formula  symmetry  method  formation energy per atom [eV per atom]
Ga2InAg3C3  P-62m  PBEsol  0.67